Computed values

- MgScRhZn (F-43m): BEEF-vdW density of states N(E) averaged over approximately EF ± 0.2 eV 0.617 states/eV per atom, Fermi velocity averaged over the Fermi surface 5.667 10⁵ m/s
- Ga6Y (P4/nbm), (101) surface, film 11.6 angstroms in thickness: LDA (remark: doubtful) density of states N(E) averaged over approximately EF ± 0.2 eV 0.309 states/eV per atom
- GaZn3Ba (I4mm), (100) surface, film 9.0 angstroms in thickness: PBEsol (remark: doubtful) density of states N(E) averaged over approximately EF ± 0.2 eV 0.570 states/eV per atom
- CoTeBr (Pmmn), two-dimensional structure, 2 layers thick: MVS density of states N(E) averaged over approximately EF ± 0.2 eV 0.374 states/eV per atom, spin polarization ratio near the Fermi energy -17.56 %, largest local magnetic moment (spin contribution) 0.374 μB
- Ga2Zn2Ca2Sr (R-3m), (11-20) surface, film 6.7 angstroms in thickness: HSE06 density of states N(E) averaged over approximately EF ± 0.2 eV 0.652 states/eV per atom
- Ag2Au4Pd5 (P-1), (010) surface, film 4.8 angstroms in thickness: PBEsol (remark: doubtful) density of states N(E) averaged over approximately EF ± 0.2 eV 0.871 states/eV per atom
- Mo2WTa (Immm), (010) surface, film 9.0 angstroms in thickness: LDA density of states N(E) averaged over approximately EF ± 0.2 eV 0.728 states/eV per atom
- AgIr2Mg6 (P-3m1), (0001) surface, film 8.5 angstroms in thickness: r2SCAN+rVV10 density of states N(E) averaged over approximately EF ± 0.2 eV 0.307 states/eV per atom
- RuAl6Si2 (P-62m), (10-10) surface, 5.8 Å film: r2SCAN+SOC density of states N(E) averaged over approximately EF ± 0.2 eV 0.277 states/eV per atom
- Y3Zn2Si4 (C2/m): optB88-vdW density of states N(E) averaged over approximately EF ± 0.2 eV 0.316 states/eV per atom
- IrRuLa4 (Cmmm), (100) surface, film 9.4 angstroms in thickness: r²SCAN density of states N(E) averaged over approximately EF ± 0.2 eV 0.750 states/eV per atom
- K2TcCl6, (111) film, about 11 Å thick, with Rb for the outermost K: LDA density of states N(E) averaged over approximately EF ± 0.2 eV 1.277 states/eV per atom
- Al3Ru5Ti2 (P2/m): HISS density of states N(E) averaged over approximately EF ± 0.2 eV 0.261 states/eV per atom
- Cu6NiPt (C2/m), (010) surface, film 7.3 angstroms in thickness: SOGGA (remark: doubtful) density of states N(E) averaged over approximately EF ± 0.2 eV 0.536 states/eV per atom
- NiCo2Ti2Si4 (P-3m1), (11-20) surface, film 3.8 angstroms in thickness: r²SCAN density of states N(E) averaged over approximately EF ± 0.2 eV 0.614 states/eV per atom
- AuCu (Pm-3m), (110) surface, 8.6 Å film: r2SCAN+SOC (remark: doubtful) density of states N(E) averaged over approximately EF ± 0.2 eV 0.275 states/eV per atom
- Ni3Pt2Co (Cm), (010) surface, film 3.9 angstroms in thickness: r2SCAN+rVV10 density of states N(E) averaged over approximately EF ± 0.2 eV 0.759 states/eV per atom, spin polarization ratio near the Fermi energy -47.63 %, largest local magnetic moment (spin contribution) 2.224 μB
- NiMgSi (Pnma), (010) surface, film 7.9 angstroms in thickness: PBEsol density of states N(E) averaged over approximately EF ± 0.2 eV 0.453 states/eV per atom
- CuScY, (110) thin film, ~12 Å thick, indexed on the ordered crystal's axes, outermost Cu replaced by Zn: BLYP density of states N(E) averaged over approximately EF ± 0.2 eV 1.448 states/eV per atom
- MoTa2 (P4/nmm), (100) surface, film 8.0 angstroms in thickness: PBEsol density of states N(E) averaged over approximately EF ± 0.2 eV 1.036 states/eV per atom
- Hf3ZrPd2 (P4mm), (110) surface, 6.9 Å film: SCAN+rVV10 density of states N(E) averaged over approximately EF ± 0.2 eV 1.012 states/eV per atom
- Mn3RhTe8 (R-3m), two-dimensional structure, 2 layers thick: LDA density of states N(E) averaged over approximately EF ± 0.2 eV 0.563 states/eV per atom, spin polarization ratio near the Fermi energy -15.56 %, largest local magnetic moment (spin contribution) 2.846 μB
- Zn3TiZr2 (P4/mmm), (101) surface, film 6.1 angstroms in thickness: HSE06 density of states N(E) averaged over approximately EF ± 0.2 eV 0.872 states/eV per atom
- AgPdF4, (100) thin film, approximately 11 Å in thickness, {110}-oriented in the parent tetragonal frame, chlorine in place of the outermost fluorine: HSE03 density of states N(E) averaged over approximately EF ± 0.2 eV 0.362 states/eV per atom